DFT results

Compound & Symmetry & Case & Functional & Calculated least direct gap [eV] \\
\hline
Ag2GeTe3 & Cc & no spin & r2SCAN meta-GGA & 0.18 \\